crystal	space group	system	method	remark	ionization energy [eV]
CdAl4O7 (111)	C2/c	O termination above Cd, Al and O, from the bulk band edges	r2SCAN meta-GGA	-	7.57
Mg2HgZn2Se5 (1110)	I-4m2	Mg2HgZn2Se5 termination above Mg2HgZn2Se5, from the bulk band edges	HSE06 hybrid DFT	-	6.10
VS3 (10-3)	P2_1/m	S (out of VS) termination above S, S, V (out of VS) and VS, from the bulk band edges	r2SCAN+rVV10	-	5.09
BaPr2MnS5 (001)	I4/mcm	half a layer of S termination above BaMn, from the bulk band edges	HSE06 hybrid DFT	4f levels left out	6.65
stibnite antimony sulfide (201)	Pnma	S termination above 2 Sb, from the bulk band edges	HSE06 hybrid DFT	-	5.76
ScSbS3 (001)	P2_1/m	2 S termination above Sb, from the bulk band edges	r2SCAN+rVV10	-	5.71
magnesium niobate (MgNb2O6)	P4_2/mnm	(110) face, 2 O termination above O, from the bulk band edges	HSE06 hybrid DFT	-	8.34
bismuth platinate (Bi2Pt2O7)	Fd-3m	(100) face, half a layer of Bi2Pt2 termination above O, from the bulk band edges	r2SCAN meta-GGA	-	4.52
Ca3Ge2P4 (010)	P2_1/c	Ca2P termination above P, from the bulk band edges	r2SCAN meta-GGA	-	4.42
Sr4SeS3	C2/m	(31-1) surface, ending in Sr4SeS3 over Sr4SeS3, from the bulk band edges	r2SCAN+rVV10	-	4.79
ZnIn2SeS3 (001)	P2/m	Se termination above S, from the bulk band edges	HSE06 hybrid DFT	-	6.90
Na2Li2B2O5	Cmcm	(110) surface, ending in half a plane of Na over Na, from the bulk band edges	r2SCAN meta-GGA	-	4.59